Calculations on LaSc2BiO6 [R3] with r²SCAN+D3(BJ)-ATM (remark: without LO-TO splitting) yield a highest zone-center phonon of 686 cm⁻¹.

Calculations on SnSi2Ge3 [Imm2] (-1.2% biaxial strain in the (001) plane) with GFN1-xTB (tight binding) (remark: without LO-TO splitting) yield a highest zone-center phonon of 358 cm⁻¹.

With GGA-PBEsol, we obtain for Sc2YGaN4 [Pmmm] (on the lattice of Sc2InGaN4) (remark: without LO-TO splitting) a highest zone-center phonon of 622 cm⁻¹.

With r²SCAN, we obtain for CdZnSeTe [R3m] (+1.5% uniaxial strain along [1-100]) (remark: without LO-TO splitting) a highest zone-center phonon of 204 cm⁻¹.

With MACE-MPA-0 (machine-learned potential), we obtain for ScTaPt2Ga2 [Pmc21] (remark: without LO-TO splitting) a highest zone-center phonon of 255 cm⁻¹.

With PET-OMat-S (machine-learned potential), we obtain for VNiSi [F-43m] (remark: without LO-TO splitting) a highest zone-center phonon of 334 cm⁻¹.

Calculations on ScGaN2 [P4/mmm] (on the lattice of ScInN2) with PET-OMat-S (machine-learned potential) (remark: without LO-TO splitting) yield a highest zone-center phonon of 433 cm⁻¹.

With SevenNet-l3i5 (machine-learned potential), we obtain for B2 TiRu [Pm-3m] (+1.6% biaxial strain in the (110) plane, other dimensions held) (remark: without LO-TO splitting) a highest zone-center phonon of 135 cm⁻¹.

Calculations on Si5C3 [P-43m] (+3% biaxial strain in the (001) plane) with GGA-PBEsol (remark: without LO-TO splitting) yield a highest zone-center phonon of 646 cm⁻¹.

Calculations on Au2TiMoO6 [P4/mmm] with GGA-PBE (remark: without LO-TO splitting) yield a highest zone-center phonon of 709 cm⁻¹.

Calculations on ZnGeCS [Pmm2] with GGA-PBE (remark: without LO-TO splitting) yield a highest zone-center phonon of 662 cm⁻¹.

With PET-MAD-S 1.6 (machine-learned potential), we obtain for TlInN2 [P3m1] (remark: without LO-TO splitting) a highest zone-center phonon of 563 cm⁻¹.